Computed values

Task: estimate the B2GP-PLYP-D3(BJ)//ωB97X-D3(BJ) result for the electron-induced ionization and fragmentation of an isolated Sr(O2CH) molecule into atomic strontium and a rearranged O2CH⁺ ion (2 outgoing electrons) (remark: not checked against measurements).
Answer: thermodynamic threshold energy at 0 K 12.21 eV

Task: estimate the r2SCAN with semicore states result for an In atom (bonded to 5 O at 2.09 to 2.25 Å) in In-Ga-O in the amorphous phase (In:Ga at. ratio 3:1) (melt-quench model no. 1, without defects) (remark: such values missed their lab check, which had only other elements; a learned potential made the glass).
Answer: C_Q(¹¹⁵In) 187 MHz

Task: estimate the HSE06 hybrid DFT result for As on O's site in HfO2 (Pca21) (on the 4a site with 3 Hf + 1 O neighbours at a mean 2.21 Å) (remark: a charge may not be stable; the host's gap may be too narrow; not checked against measurements).
Answer: E(+1/0) - E_VBM 3.30 eV, E_CBM - E(+1/0) 2.77 eV, E(0/-1) - E_VBM 3.35 eV and E_CBM - E(0/-1) 2.72 eV

Q: What does PBEsol on r2SCAN geometries give for an extra Be atom in amorphous Al2O3 (charge +2, mean over cells) (remark: not checked against measurements; a learned potential made the glass)?
A: The energy barrier to migrate 10 Å from the most stable site is 2.39 eV.

Q: What does ωB97X-D3(BJ) give for the insertion reaction RhCl(PF3)2 + SiH2 → Rh(SiH2Cl)(PF3)2 in the gas phase?
A: The ΔS_rxn at 298 K and 1 bar is -157.7 J/(mol K) and the zero-point energy correction to the reaction enthalpy is 15.8 kJ mol⁻¹.

Task: estimate the transition-state theory on rev-vdW-DF2//r2SCAN+rVV10 result for the reaction N2(g) → N2* (addition to dangling bonds; one N atom bonds to each site) at two neighbouring atoms of a step's edge (bare Si and bare Si) on 4H-polytype SiC, (000-1) surface with bilayer steps, remaining dangling bonds terminated by H (in-plane supercell area 2.62 nm²) (remark: r2SCAN+rVV10 missed its lab check on barriers; a spin crossing wasn't calculated; a structure isn't fully relaxed; its electronic state is in doubt).
Answer: log10 r (r in s⁻¹ per free site), from the gas phase at 1 Torr and 1100 °C 3.6, log10 r (r in s⁻¹ per free site), from the gas phase at 1 Torr and 1350 °C 3.7 and log10 r (r in s⁻¹ per free site), from the gas phase at 1 Torr and 1600 °C 3.8

Q: What does transition-state theory on HSE06-D3(BJ)//r2SCAN+rVV10 give for the reaction SiMe3(NEt2) → SiMe3* + NEt2* (SiMe3(NEt2) = (diethylamino)trimethylsilane) on amorphous Al2O3 with 7.2 OH/nm² (in-plane cell area 1.11 nm², pressure of the gas 10 Pa) (remark: r2SCAN+rVV10 missed its lab check on sticking probabilities; one patch of a glass that a learned potential made; the slab has a lower form; with estimated vibrations)?
A: The log10(k/s⁻¹) from the adsorbed state at 250 °C is -4.8.

Q: What does RPBE on rescaled r2SCAN geometries give for chlorine trapped by the titanium vacancy in titanium trialuminide (I4/mmm, tetragonal) (remark: not checked against measurements)?
A: The log₁₀(N_vac/N_host) for a trapped Cl fraction of 0.5 at T = 100 °C is -42.6, the log₁₀(N_vac/N_host) for a trapped Cl fraction of 0.5 at T = 400 °C is -24.1 and the log₁₀(N_vac/N_host) for a trapped Cl fraction of 0.5 at T = 800 °C is -15.5.

Task: estimate the r2SCAN meta-GGA result for regular Hf–O bond near the interface between amorphous InGa3Zn2O8 and amorphous HfO2 on top of it (3.0 Å into the amorphous HfO2 from interface 1, total charge 0, reaction: Hf-O + H2O → Hf-OH + H-O) (remark: one path at one site in one model; may include a change elsewhere in the stack; the reactants have a lower arrangement; not checked against measurements).
Answer: initial-state energy on the reaction path, measured from the bare neutral site and isolated H2O 0.07 eV

Q: What does HSE06 on r2SCAN geometries give for an In atom (bonded to 4 O; 3.06 Å from the defect) at an O vacancy (charge 0; the missing O was bonded to 3 In; nearest metals In at 1.8 Å, In at 2.3 Å, In at 2.3 Å, In at 3.1 Å and In at 3.6 Å) in amorphous In-Ga-Zn oxide (In:Ga:Zn = 10:1:1) (remark: such values missed their lab check, which had only other elements; a learned potential made the glass; it may ionize in a larger cell)?
A: The C_Q(¹¹⁵In) is 197 MHz.

Q: What does r2SCAN + one-dimensional multiphonon theory with HSE06 coupling give for the tin-vacancy pair (Sn_{In}–V_{O}) in IGZO (P2/m, monoclinic) (ordered cations, In site: 6 O, ⟨d⟩ = 2.19 Å, O site: 1 Ga + 3 In, ⟨d⟩ = 2.15 Å, M = 0 μB (q = +3) and 1 μB (q = +2), metastable state for q = +2) (remark: one charge is never the lowest (negative U); the pair isn't bound at some charges; one vibration describes it poorly; from an extrapolated curve; near or past the s-wave limit, so it only shows fast capture; such values missed their lab check badly, and real capture can be far faster)?
A: The electron capture cross-section σ_n at 300 K via direct multiphonon emission, defect charge q = +3 before capture is 1.3e-12 cm².

Task: estimate the r2SCAN+rVV10 result for Sn-for-Hf substitution in a freestanding 1T-phase HfS2 monolayer.
Answer: charge state with the lowest formation energy at midgap E_F 0.00 e

Task: estimate the DFT-LDA result for (Zn, Ti)-codoped w-AlN with Zn on 16.7% and Ti on 16.7% of cation sites ((0001) thin film under -2% biaxial strain, one quasirandom Al32Zn8Ti8N48 supercell, monodomain state) (remark: not checked against measurements).
Answer: elastic modulus C11 359 GPa, elastic modulus C12 169 GPa, elastic modulus C13 136 GPa, elastic modulus C33 347 GPa and elastic modulus C44 82 GPa

Task: estimate the r2SCAN+rVV10 result for (Zn, Hf)-codoped w-AlN with Zn on 4.17% and Hf on 4.17% of cation sites (no applied stress, one SQS realization with cell contents Al44Zn2Hf2N48).
Answer: mean basal-plane Born effective charge of Al (⊥ c) 2.56 e, mean Z*_33 of Al (3 ∥ c) 2.71 e, mean basal-plane Born effective charge of Zn (⊥ c) 1.77 e, mean Z*_33 of Zn (3 ∥ c) 1.86 e, mean basal-plane Born effective charge of Hf (⊥ c) 3.40 e and mean Z*_33 of Hf (3 ∥ c) 3.99 e

Task: estimate the r2SCAN meta-GGA result for the magnesium-vacancy pair (Mg_{In}–V_{O}) in bixbyite indium oxide (Ia-3, cubic) (charge +1, on the In site with 6 O at 2.13 to 2.23 Å, atom: O with 1 Mg at 2.10 Å and 3 In at 2.11 to 2.27 Å, 2.1 Å from the defect).
Answer: O Bader charge q (ground state) -1.34 e and Bader charge difference Δq of O (defective minus pristine crystal) -0.05 e

Q: What does r2SCAN on HSE06 geometries give for the arsenic-hydrogen pair (As_{Si}–H_{i}) in low quartz (silica) (charge +1, spin 1/2, about C1 symmetry, nucleus: As with 4 O at 1.71 to 2.20 Å, part of the defect and with the most spin) (remark: this charge is never the stable one; the isotropic part lacks core polarization; in a test radical the isotropic part was over 25% off the all-electron value)?
A: The ⁷⁵As isotropic hfcc is 3974 MHz and the ⁷⁵As anisotropic hyperfine constant b (A∥ = a + 2b) is 106 MHz.

Task: estimate the G₀W₀@r2SCAN + r2SCAN relaxation energies result for interstitial Fe in B4C (Cm) (remark: a lower state may be missing; less sure for a partly filled d or f shell; the host's gap may be too narrow; not converged with the cell's size; not checked against measurements).
Answer: E(-1/-2) - E_VBM 3.53 eV

Q: What does scalar-relativistic CCSD(T) give for the isolated neutral Na–Si diatomic system (lowest electronic state found, relative to the separated-atom limit) (remark: not checked against measurements)?
A: The two-body interaction energy at 0.8 Å separation is 94.65 eV, the two-body interaction energy at 0.9 Å separation is 58.69 eV, the two-body interaction energy at 1 Å separation is 38.12 eV, the two-body interaction energy at 1.1 Å separation is 25.90 eV, the two-body interaction energy at 1.2 Å separation is 18.30 eV and the two-body interaction energy at 1.3 Å separation is 13.29 eV.

Task: estimate the CCSD(T)//ωB97X-D3(BJ) result for the gas-phase dissociative electron attachment e⁻ + BHCl2 → BHCl + Cl⁻ (remark: not checked against measurements).
Answer: thermodynamic threshold energy at 0 K 1.65 eV

Q: What does ωB97M-V//ωB97X-D3(BJ) give for the gas-phase dissociation ZnH(hmds)⁻ → ZnH⁻ + hmds (hmds: bis(trimethylsilyl)amido) (remark: not checked against measurements; the ion is at best metastable)?
A: The 0 K dissociation energy is 3.17 eV.

Task: estimate the r2SCAN meta-GGA result for interstitial O in amorphous In-Ga-Zn oxide (In:Ga:Zn = 1:2:1) (at a site where it rests at charge 0 as a peroxide ion, with O bonded to Zn at 2.03 Å, In at 2.17 Å, and O bonded to In at 2.18 Å, In at 2.25 Å, In at 2.52 Å) (remark: a learned potential made the glass; not checked against measurements, and a related check on crystals missed; the RPA puts such levels lower in energy; one site in one model).
Answer: E_CBM - E(0/-2) 1.22 eV

Task: estimate the transition-state theory on HSE06-D3(BJ)//r2SCAN+rVV10 result for the reaction MoCl5 → MoCl4* + Cl* at a full inhibitor layer of acetic acid (bound by AcOH + OH* → C2H3O2* + H2O; 4.5 per nm²) on hydroxylated monoclinic ZrO2(-111), with 4.5 bridging OH per nm² (1.33 nm² cell, gas at 10 Pa) (remark: not checked against measurements; a higher saddle may lie on the way; an unconfirmed saddle; other bonds change too; with estimated vibrations).
Answer: k_B T² d ln k/dT for the reaction from the adsorbed state at 400 °C 0.98 eV, log10(k/s⁻¹) from the adsorbed state at 400 °C 3.3 and log10 of forward reaction events per site per second at 400 °C, disregarding the reverse reaction -3.6

Task: estimate the a mean-field microkinetic model on r2SCAN+rVV10//rev-vdW-DF2 (worse than guessing on published processes) result for Rh growth on Rh(211) by thermal ALD with alternating pulses of Rh(C2H4)2(acac) and Al(CH3)3 (doses: 10 Pa for 2 s then 100 Pa for 10 s, with 5 s purges, acac: acetylacetonate) (remark: this model missed its lab check; every site acts as a step edge in the model; the model has no sink for the precursor's carbon, so any that stays limits growth; saturation is unsure, as dense layers rebuild the surface; the slab's lower magnetic state isn't used; no growth of Rh, with solid C favoured; that may be false, as this functional puts deposition too far uphill).
Answer: net GPC (Rh, 100 °C) 0.00 atoms/nm², net GPC (Rh, 200 °C) 0.00 atoms/nm², net GPC (Rh, 300 °C) 0.00 atoms/nm² and net GPC (Rh, 400 °C) 0.00 atoms/nm²

Q: What does r2SCAN+rVV10 give for H2O adsorbed on a full inhibitor layer of butylphosphonic acid (bound by BuPO3H2 + OH* → PC4H10O3* + H2O; 4.7 per nm²) on amorphous Ta2O5 with 4.7 OH per nm² (1.27 nm² cell) (remark: one patch of a glass that a learned potential made; the reference surface relaxed to a lower form; the slab has a lower form)?
A: The adsorption-induced change in cell dipole moment, positive with the positive end outward is -0.17 e Å, the ZPE correction to E_ads is 0.09 eV and the entropy change upon adsorption within the harmonic approximation, T = 250 °C, p = 1 bar is -141 J/(mol K).